Calculated properties

Formula  Space group  Theory  Result
magnesium ruthenium oxide MgRu₂O₆  P3̄1m  r2SCAN  net moment 0.00 μB/atom
zirconium nickel antimonide Zr₂Ni₉Sb  P4/mmm  r2SCAN  absorption of a small sphere in water (400 to 700 nm) 11 μm²/μm³; absorption of a small sphere in water (700 to 1350 nm) 2.5 μm²/μm³
RbSrNpBr6  P-31c  r2SCAN+rVV10  sizes of spin moments (with spin-orbit coupling, Np) 3.64 μB; net spin moment (with spin-orbit coupling) 3.88 μB per formula unit
MgNi₂Ir intermetallic  Cmmm  r2SCAN  interband ε2 (0.5 eV) 105; interband ε2 (0.75 eV) 54; interband ε2 (1 eV) 36; interband ε2 (1.25 eV) 33; interband ε2 (1.5 eV) 24; interband ε2 (2 eV) 18
KUS3  Pm-3m  r2SCAN+rVV10  mean Bader basin volume (K) 23.0 Å³; mean Bader basin volume (U) 18.1 Å³; mean Bader basin volume (S) 32.4 Å³
C₉H₁₃N₃O  P1̄  r2SCAN+rVV10  energy above hull 167 meV/atom; cohesive energy 4.65 eV/atom; density 1.35 g/cm³
HfNiRhIn intermetallic  F4̄3m  r2SCAN  colour CIELAB (L*) 70; colour CIELAB (a*) 1; colour CIELAB (b*) -6; colour CIELAB (C*) 6
UHICl  R3m  r2SCAN+rVV10  mean electron mass 2.70 m_e
NbMnIr6  P-6m2  r2SCAN  states at the Fermi level 0.55 per eV per atom
CoIrBi₆ intermetallic  C2/m  r2SCAN+rVV10  nearest neighbours (Co–Bi) 2.61 Å; nearest neighbours (Ir–Bi) 2.69 Å
LaAu₂In intermetallic  P6₃/mmc  r2SCAN  resistivity times mean free path along worst axis 16.3 ×10⁻¹⁶ Ω m²
LaGa4Al2  Immm  r2SCAN  electrons per atom (filled shells, Ga 4p) 2.2; band centre from the Fermi level (filled shells, Ga 4p) -3.53 eV; electrons per atom (filled shells, Al 3p) 1.8; band centre from the Fermi level (filled shells, Al 3p) -3.68 eV
C7H11NO7  P21  r2SCAN+rVV10  bulk over shear modulus 2.47; longitudinal sound speed 4.31 km/s; transverse sound speed 2.21 km/s; mean sound speed 2.48 km/s; Debye temperature 363 K; minimum lattice thermal conductivity 1.2 W/(m K)
Hf₄CoCu intermetallic  P4/mmm  r2SCAN  mean Bader basin volume (Hf) 18.1 Å³; mean Bader basin volume (Co) 18.3 Å³; mean Bader basin volume (Cu) 18.7 Å³
CdCu₂GeSe₂S₂  C2  r2SCAN shifted to the HSE06 gap  refractive index at 589 nm (at 8° from c) 3.13; refractive index at 589 nm (along b) 3.15; refractive index at 589 nm (nearly perpendicular to the bc plane) 3.30
yttrium rhodium gold telluride Y₆Rh₂AuTe₃  C2/m  r2SCAN+rVV10  interband ε2 (0.5 eV) 37; interband ε2 (0.75 eV) 23; interband ε2 (1 eV) 15; interband ε2 (1.25 eV) 15; interband ε2 (1.5 eV) 12; interband ε2 (2 eV) 5.2
Sr2Au6Si3  P-62m  r2SCAN  unscreened plasma energy of free electrons 4.21 eV; least unscreened plasma energy over polarisations 3.55 eV; lowest plasmon 12.47 eV; plasmonic quality −ε1/ε2 at 633 nm 0.33; sunlight absorbed by an opaque piece 40 %; daylight through a 10 nm film 31 %
hafnium nickel nitride Hf₂NiN  Cmcm  r2SCAN  states at the Fermi level 0.52 per eV per atom
Ti₂AsN  R3m  r2SCAN  interband ε2 (0.5 eV) 70; interband ε2 (0.75 eV) 53; interband ε2 (1 eV) 40; interband ε2 (1.25 eV) 30; interband ε2 (1.5 eV) 26; interband ε2 (2 eV) 21
strontium palladium silicide Sr₄Pd₄Si  P4₂/n  r2SCAN  colour CIELAB (L*) 76; colour CIELAB (a*) 1; colour CIELAB (b*) 6; colour CIELAB (C*) 6
MgRh4Zn2Si  P4/mmm  r2SCAN  states at the Fermi level 0.27 per eV per atom
TiSrGeO₅  C2/c  r2SCAN  energy above hull 0.0 meV/atom; cohesive energy 5.93 eV/atom; density 4.69 g/cm³
Mg₄Pd₁₅Zn intermetallic  P4/mmm  r2SCAN  wavelength (dip in reflectance) 620 nm; reflectance (dip in reflectance) 57 %
nickel neptunium molybdenum oxide NiNpMoO₆  P3̄1c  r2SCAN+U  effective density of valence states at 300 K 1.5e+20 per cm³; distance to the next valence band of its spin 0.01 eV; distance to the valence top of the other spin 0.91 eV